DFT results

NaSn3 (Pm-3m, No. 221), uniaxial strain ∥ [001]: +2.4%; PBEsol; density: 6.120 g cm⁻³; average nearest-neighbor distance: 3.277 Å; shortest Na–neighbor distance in the first coordination shell: 3.277 Å; distance from Na to its farthest first-shell neighbor: 3.332 Å; avg. transverse strain εT: -0.933 %
Lu2CdS4 thiospinel, biaxially strained by +0.8% in the (001) plane; r2SCAN; density: 5.744 g cm⁻³; average nearest-neighbor distance: 2.595 Å; shortest Lu–neighbor distance in the first coordination shell: 2.679 Å; distance from Lu to its farthest first-shell neighbor: 2.689 Å; (001) out-of-plane strain: -1.054 % [measured: unstrained Lu2CdS4 (spinel, Fd-3m): density = 5.91 g/cm³ (calculated from lattice parameters)]